First-principles data

According to PBEsol, hexagonal N6 Re3 Zn1 (space group P6$_3$/mcm) has a formation enthalpy of -0.1 eV per atom. According to r²SCANh, triclinic Mg23 O48 Sn1 W8 (space group P1) has a formation enthalpy of -2.7 eV per atom. At the r²SCAN level, monoclinic Sb3 Ti2 Zn1 (space group C2/m) shows a formation enthalpy of -0.4 eV per atom. According to r²SCAN+rVV10, In2S3 (space group Ia-3) has a formation enthalpy of -0.7 eV per atom. Experiment gives In2S3 (I41/amd) a formation enthalpy of -355.8 kJ/mol (298 K). At the r²SCAN level, orthorhombic Cu1 In1 O3 (space group Cmcm) (non-spin-polarized) shows a formation enthalpy of -1.2 eV per atom. At the r²SCAN level, BaWS4 (space group I41/acd) shows a formation enthalpy of -1.3 eV per atom. At the r²SCAN level, MnP-type palladium monogermanide (space group Pnma) shows a formation enthalpy of -0.4 eV per atom. According to r²SCAN, Pd5Au3InSn (space group C2/m) has a formation enthalpy of -0.4 eV per atom. According to r²SCAN, Cu6Al19S32 (space group Cm) has a formation enthalpy of -1.1 eV per atom. At the r²SCAN+rVV10 level, tetragonal Cs4 Ir1 Sb1 Sn8 (space group I4mm) shows a formation enthalpy of -0.3 eV per atom. At the r²SCAN+U+rVV10 level, triclinic Al1 Co8 O51 Si16 Tc1 Ti3 (space group P1) shows a formation enthalpy of -2.6 eV per atom. At the r²SCAN+rVV10 level, RbY2ThO2N2 (space group R-3m) shows a formation enthalpy of -2.4 eV per atom.